{"formula": "an isolated pair of neutral Rb and Nb atoms", "case": "lowest electronic state found, head-on collision, by centre-of-mass energy", "xc": "scalar-relativistic LDA", "remark": "not checked against measurements", "distance of closest approach at 1 eV [Å]": 2.137, "distance of closest approach at 3 eV [Å]": 1.950, "distance of closest approach at 10 eV [Å]": 1.709, "distance of closest approach at 30 eV [Å]": 1.456, "distance of closest approach at 100 eV [Å]": 1.163, "distance of closest approach at 300 eV [Å]": 0.902}
{"formula": "the gas-phase dissociation GaH(NH2) → Ga(NH2) + H", "xc": "PBE0-D3(BJ)//ωB97X-D3(BJ)", "remark": "not checked against measurements", "dissociation energy at 0 K [eV]": 1.30}
{"formula": "CGeV3", "sg": "Cmcm, No. 63", "case": "structure optimized with r2SCAN, axes chosen so that b > c > a", "xc": "r2SCAN + spin-orbit coupling", "Sharvin conductance per unit area through the (111) plane [×10¹⁵ S/m²]": 0.434}
{"formula": "wet-etch step in which HF and H3O⁺ in water jointly break the Sc-O bond of the Sc2O3 cluster model ScF2(H2O)-OSc(OH)2(H2O)", "case": "extra explicit H2O: 3, etchant: 1 mol/L, preassociated, pathway: metal binds incoming ligand first", "xc": "ωB97M-V/SMD//B3LYP-D4", "remark": "this method missed its lab check; includes the metal's uptake of water; the metal may hold too few waters; forms with a further bridge, which can be much lower, were left out", "ΔE_elec of the reactant complex vs. separated reactants [kJ mol⁻¹]": -242.9, "electronic energy of the first transition state (Sc-F bond formation) relative to the separated reactants [kJ mol⁻¹]": -238.5, "electronic energy of the pre-cleavage intermediate bearing a new non-water ligand on the metal, referenced to the free reactants [kJ mol⁻¹]": -291.7, "electronic energy of TS2 (Sc-O bond cleavage) relative to the separated reactants [kJ mol⁻¹]": -234.4, "E_el(product complex) − E_el(separated reactants) [kJ mol⁻¹]": -263.0}
{"formula": "a-InGaZnO (In:Ga:Zn = 3:2:1)", "case": "In atom (bonded to 5 O; 3.51 Å from the defect) at an O vacancy holding two H (charge +2; as one H on metal and a hydroxyl; the missing O was bonded to 2 In, 1 Ga and 1 Zn; nearest metals Ga at 1.9 Å, Zn at 2.4 Å, In at 2.7 Å, In at 3.0 Å and In at 3.7 Å)", "xc": "r²SCAN", "remark": "such values missed their lab check, which had only other elements; a learned potential made the glass", "C_Q(¹¹⁵In) [MHz]": 198, "asymmetry parameter of the nuclear quadrupole interaction": 0.39}
{"formula": "unsupported (001) nanosheet comprising 2 cationic layers of orthorhombic Pca21-HfO2", "case": "polarization along c, 1 OH⁻ adsorbed on the positive surface and 1 H⁺ on the negative surface per 26 Å² cell", "xc": "r2SCAN+rVV10", "remark": "not checked against measurements; rough, as the bare film leaves this phase", "E(products) − E(reactants) per pair of charges put on the faces when the bare slab takes up H2O [eV]": -0.903}
{"formula": "the reaction TiCl4* + SiI3* → TiCl3* + SiClI3* on Si-terminated C49-TiSi2(021) (axes a < c < b)", "xc": "RPBE//rev-vdW-DF2", "remark": "the surface itself rearranges; an adsorbate has partly split; close to its periodic image, so may depend on the cell's size; DFT didn't follow the whole path", "energy barrier measured from the isolated adsorbed reactants [eV]": 0.72}
{"formula": "gas-phase reaction e + HfF4(PH3) → PH3⁺ + HfF4 + 2e", "xc": "ωB97M-V//ωB97X-D3(BJ)", "remark": "not checked against measurements", "minimum energy thermochemically required for the reaction at 0 K [eV]": 10.23}
{"formula": "HfO2 (polar orthorhombic Pca2₁) doped with La on 12.5% of the cation sublattice and charge-balanced by vacancies on 3.12% of O sites", "case": "(111)-oriented film, ε = 0% (biaxial), one Hf28La4O62 special quasirandom structure, monodomain, x1 along the long cell axis, x3 along P referenced to fluorite", "xc": "PBEsol", "remark": "not checked against measurements", "clamped-film piezoelectric coefficient d33,f along the film normal [pm/V]": -0.89}
{"formula": "Br-atom loss on electron ionization of gaseous POBr3 (products: POBr2⁺ + Br + 2 e⁻)", "xc": "CCSD(T)//ωB97X-D3(BJ)", "remark": "not checked against measurements", "minimum energy thermochemically required for the reaction at 0 K [eV]": 11.37}
{"formula": "reaction Ir(C2H4)2(Cp)* → Ir(C2H4)(Cp)* + C2H4* on Ir(111)", "xc": "optB88-vdW//rev-vdW-DF2", "remark": "the same calculation in rev-vdW-DF2 missed its lab check; only an estimate, as no saddle converged", "E_a from the adsorbed reactant [eV]": 1.15, "transition-state energy referenced to the vapour-phase reactant [eV]": 0.03}
{"formula": "clean Si(001)-2×1 with +1.5% in-plane biaxial strain", "case": "reaction Ge2H6(g) → GeH3* + GeH3* (dissociative adsorption; the two halves go to facing atoms of two dimer rows) at whichever two nearby dimer atoms give the lowest path (bare Si and bare Si), periodic surface cell, 2.44 nm²", "xc": "RPBE//r2SCAN+rVV10", "remark": "r2SCAN+rVV10 missed its lab check on barriers; a barrierless path may exist; a spin crossing wasn't calculated; the path was followed in a higher electronic state", "ΔE‡ (from the adsorbed state) [eV]": 0.63, "saddle-point energy relative to the separated reactants [eV]": 0.76, "E_a,rev [eV]": 2.15, "overall activation energy, largest rise from any state to a later one [eV]": 0.76}
{"formula": "gas-phase CH3CH2I activation by RhCl(PF3) through oxidative addition to yield Rh(C2H5)ClI(PF3)", "xc": "transition-state theory with Eckart tunneling on r2SCAN-D4//ωB97X-D3(BJ)", "remark": "the same calculation in ωB97M-V missed its lab check on rates; needs a change of spin, so may be far slower; overstated, as the saddle lies below the reactants; may be far slower at low pressure; backside and radical paths weren't searched", "log10 of the singlet-channel high-pressure limiting rate coefficient in cm³ molecule⁻¹ s⁻¹ at 100 °C": -9.6, "log10 of the singlet-channel high-pressure limiting rate coefficient in cm³ molecule⁻¹ s⁻¹ at 200 °C": -9.6, "log10 of the singlet-channel high-pressure limiting rate coefficient in cm³ molecule⁻¹ s⁻¹ at 300 °C": -9.6, "log10 of the singlet-channel high-pressure limiting rate coefficient in cm³ molecule⁻¹ s⁻¹ at 400 °C": -9.9}
{"formula": "charge-compensated Mg-doped tetragonal Hf0.5Zr0.5O2 (P42/nmc) with Mg on 6.25% of cation sites and vacancies on 3.12% of O sites", "case": "stress-free, Hf15Zr15Mg2O62 SQS supercell, one configuration", "xc": "r2SCAN+rVV10", "remark": "this method missed its lab check", "ΔE vs. Pca2_1 [meV per formula unit]": 4.8}
{"formula": "amorphous Al2O3 with 7.2 OH/nm²", "case": "reaction O-[C4H12NSi]* + Mo(NtBu)2(NMe2)2 → O-Mo(NtBu)2(NMe2)* + [C4H12NSi]NMe2 (Mo(NtBu)2(NMe2)2 = bis(tert-butylimido)bis(dimethylamido)molybdenum) at a full inhibitor layer of bis(dimethylamino)dimethylsilane (bound by SiMe2(NMe2)2 + H* → SiC4H12N* + C2H7N; 1.8 per nm²), simulation cell cross-section 1.11 nm²", "xc": "optB88-vdW//r2SCAN+rVV10", "remark": "not checked against measurements; one patch of a glass that a learned potential made; the separated products may be too high; the slab has a lower form", "overall reaction energy, separated reactants to separated products [eV]": 0.23}
{"formula": "O2Zr", "sg": "Pca2_1, No. 29", "case": "substitutional vanadium on the zirconium site", "xc": "r²SCAN", "number of unpaired spins in charge state +1": 0.0, "number of unpaired spins in charge state 0": 1, "number of unpaired spins in charge state -1": 2, "number of unpaired spins in charge state -2": 3, "μ_V in the PAW sphere at defect charge state q = 0 [Bohr magnetons]": 1.00, "μ_V in the PAW sphere at defect charge state q = -1 [Bohr magnetons]": 1.84}
{"formula": "gaseous OtBu⁺", "case": "singlet, rearranged, cation of: tert-butoxyl radical", "xc": "ωB97X-D3(BJ)", "ZPVE [eV]": 3.399}
{"formula": "near-interface O vacancy with both H and F added, for a-HfO2 on a-In3GaZn2O8", "case": "0.5 Å into the a-In3GaZn2O8 from interface 1", "xc": "r²SCAN", "remark": "one site in one model; a lower structure may be missing; not checked against measurements", "defect passivation energy versus isolated H2 and F2 molecules, negative if exothermic, E_F at mid-gap of amorphous In3GaZn2O8 [eV]": -5.54, "passivation reaction energy (negative if exothermic) from HF (Fermi level at mid-gap of amorphous In3GaZn2O8) [eV]": -2.72}
{"formula": "YPdZn", "sg": "Pnma", "case": "r2SCAN structure, axes b < a < c", "xc": "HSE06", "Sharvin conductance per unit area through the (001) plane [×10¹⁵ S/m²]": 0.279, "Sharvin conductance per unit area through the (100) plane [×10¹⁵ S/m²]": 0.436, "Sharvin conductance per unit area through the (010) plane [×10¹⁵ S/m²]": 0.592, "Sharvin conductance per unit area through the (110) plane [×10¹⁵ S/m²]": 0.600, "Sharvin conductance per unit area through the (101) plane [×10¹⁵ S/m²]": 0.379, "Sharvin conductance per unit area through the (011) plane [×10¹⁵ S/m²]": 0.541}
{"formula": "solid Zr(C17H33N2Si2)(Me) (C17H33N2Si2 has SMILES CC(C)(C)[N-][Si](C)(C)c1ccc[c-]1[Si](C)(C)[N-]C(C)(C)C)", "case": "P21/c phase, molecular solid, 4 formula units in each primitive cell", "xc": "rev-vdW-DF2", "remark": "this method missed its lab check on differences between like compounds; this functional's sublimation energies depend on the pseudopotentials", "energy of sublimation in the static-lattice approximation [kJ mol⁻¹]": 127.1, "estimated sublimation enthalpy ΔH_sub at 298 K (static ΔE_sub − 2RT) [kJ mol⁻¹]": 122.1, "static sublimation energy without molecular relaxation [kJ mol⁻¹]": 131.6, "monomer relaxation energy E(optimized) − E(crystal geometry) [kJ mol⁻¹]": -4.5}
{"formula": "interstitial Cu in amorphous GeSe2", "case": "q = +1, mean over supercells", "xc": "r²SCAN", "remark": "a learned potential made the glass", "Bader charge of Cu at the transition state of migration [e]": 0.41, "total magnetisation at the diffusion saddle point [Bohr magnetons]": 0, "nearest-neighbor distance of Cu at the transition state of migration [Å]": 2.34, "transition-state strain energy of the glass matrix for migration [eV]": 0.29}
{"formula": "bare (110)-oriented molybdenum surface", "case": "B atom (in BCl; bonded to Cl, and to 4 Mo of the surface) of reacted BCl3 (split into BCl (on Mo) and 2 × Cl (on Mo)), θ = 0.89 nm⁻²", "xc": "r2SCAN ΔSCF on r2SCAN+rVV10 geometries", "remark": "not checked against measurements; other products may be lower", "boron 1s core-electron binding energy shift (ΔCEBE) from B bonded to 3 Cl in gaseous BCl3, after addition of the work function of the surface without adsorbate [eV]": -6.96, "initial-state (IS) shift of the B 1s core-electron binding energy from that of B attached to 3 Cl in gaseous BCl3, corrected by adding the adsorbate-free surface's work function [eV]": -3.01, "relaxation contribution to the B 1s chemical shift relative to B bonded to 3 Cl in the free BCl3 molecule, after addition of the adsorbate-free substrate's work function [eV]": -3.95}
{"formula": "GaP", "sg": "F-43m, No. 216", "case": "yttrium on a gallium site at an antiphase domain boundary lying on (110), after in-plane rigid-body translation from the ideal configuration, in the 0 charge state", "xc": "HSE06 on r2SCAN geometries (VASP)", "remark": "not checked against measurements; the reference site may not be converged", "E_seg at the site nearest the fault plane, negative for binding [eV]": 0.792, "segregation energy at the lowest-energy site near the fault (negative = bound) [eV]": -0.272}
{"formula": "amorphous SiO2 with 4.1 OH/nm²", "case": "tetrakis(dimethylamido)hafnium adsorbed on a full inhibitor layer of (3-aminopropyl)triethoxysilane (bound by APTES + H* → SiC7H18NO2* + C2H6O; 1.4 per nm²), cell footprint 1.45 nm², gas pressure set to 10 Pa", "xc": "transition-state theory on r2SCAN+rVV10", "remark": "not checked against measurements; one patch of a glass that a learned potential made; the slab has a lower form; with estimated vibrations", "log₁₀ of the equilibrium fractional surface coverage of the undissociated molecule at 250 °C, reactions excluded": -8.9}
{"formula": "a-InGaZnO4 (cooling rate 270 K/ps)", "case": "Zn atom (bonded to 4 O; 3.60 Å from the defect) at interstitial H (charge -1; as H on metal; nearest metals Zn at 1.6 Å, Zn at 1.8 Å, In at 2.7 Å, Zn at 3.2 Å and Zn at 3.6 Å)", "xc": "r²SCAN", "remark": "such values missed their lab check; a learned potential made the glass; the structure isn't a minimum in HSE06; usually not the lowest form at this charge", "⁶⁷Zn quadrupole coupling constant (C_Q) [MHz]": -15.7, "asymmetry parameter of the nuclear quadrupole interaction": 0.32}
{"formula": "tetragonal P42/nmc phase of ZrO2 with Al (3.12% of cation sites) and Gd (3.12% of cation sites), charge-balanced by vacancies on 1.56% of the O sublattice", "case": "stress-free, Zr30AlGdO63 SQS supercell, one configuration", "xc": "LDA", "remark": "not checked against measurements", "min(a_pc, b_pc, c_pc) [Å]": 5.035, "intermediate-length cell edge in the pseudocubic setting [Å]": 5.039, "length of the longest pseudocubic cell edge [Å]": 5.104}
{"formula": "the reaction RhCp(CO)2* → Rh(cyclo[CCHCHCHCH])(CO)2* + H* on Rh(111) precovered with 5.1 H per nm²", "case": "1.57 nm² cell", "xc": "harmonic transition-state theory on rev-vdW-DF2", "remark": "this method missed its lab check on clean surfaces' barriers; may be too fast, as any rise to the separated fragments isn't counted", "log10 of the forward rate constant in s⁻¹ at 200 °C": 8.0, "log10 of the forward rate constant in s⁻¹ at 300 °C": 8.7, "log10 of the forward rate constant in s⁻¹ at 400 °C": 9.2, "decadic logarithm of the reactive sticking coefficient at 300 °C in the absence of blocking by the layer": 0.0}
{"formula": "gaseous PtCl(CO)", "case": "name: carbonylchloroplatinum", "xc": "ωB97M-V without VV10//ωB97X-D3(BJ)", "remark": "not checked against measurements", "rotationally averaged electronic polarisability in the static limit [Å3]": 9.58}
{"formula": "gaseous ZnI⁺", "case": "singlet, cation of: zinc monoiodide", "xc": "ωB97X-D3(BJ)", "Hirshfeld charge q(Zn) [e]": 0.87, "Hirshfeld charge q(I) [e]": 0.13}
{"formula": "reaction CuCl* → Cu* + Cl* on Al-terminated θ-CuAl2(001) precovered with 4.1 CH3 per nm²", "case": "cell cross-section 1.46 nm^2", "xc": "rev-vdW-DF2", "remark": "this method missed its lab check on clean surfaces' barriers; the surface itself rearranges; an adsorbed atom has sunk below the surface; no saddle, as the path falls straight to the products", "ΔE from the separately adsorbed products to the top of the proposed path [eV]": 0.61}
{"formula": "α-As2Te3", "case": "interstitial carbon atom", "xc": "HSE06", "remark": "a further charge may be stable; a lower state may be missing; this method missed its lab check", "lowest stable charge state [e]": 0.00}
{"formula": "the aqueous cleavage of the Si-N bond of Si(NH2)2F-NH2 (a cluster model of silicon nitride) by water", "case": "3 further explicit waters, in pure water, associative path", "xc": "LC-ωPBE-D3(BJ)/SMD//B3LYP-D4", "remark": "this method missed its lab check", "free energy of the product complex with respect to the isolated reactants at 25 °C [kJ mol⁻¹]": -70.4}